transition-state theory on rev-vdW-DF2//r2SCAN+rVV10 (no better than guessing on published processes) predicts that the initial uptake of MoF6 with no inhibitor on amorphous MoO3 with 4.1 OH per nm² (a model of molybdenum's native oxide) versus amorphous Si3N4 with 4.3 NH2 and 4.3 NH per nm² (precursor pressure at the surface 10 Pa) (remark: this method missed its lab check on sticking probabilities; first steps on ideal surfaces, not a film's selectivity; one patch of a glass that a learned potential made; the limits are for a further step that takes 1 s or no time; the slab has a lower form; this approach missed its lab check on selectivity; uptake on oxidised Mo is rough) has a lower bound of log10 of the oxidized-Mo-to-Si₃N₄ uptake-rate ratio at 250 °C of -10.5, a lower bound of log10 of the oxidized-Mo-to-Si₃N₄ uptake-rate ratio at 400 °C of -7.8, a lower bound of log10 of the oxidized-Mo-to-Si₃N₄ uptake-rate ratio at 550 °C of -6.1, an upper limit of log10 of the uptake rate on oxidised Mo over that on Si₃N₄ at 250 °C of -3.3, an upper limit of log10 of the uptake rate on oxidised Mo over that on Si₃N₄ at 400 °C of -2.0 and an upper limit of log10 of the uptake rate on oxidised Mo over that on Si₃N₄ at 550 °C of -1.2.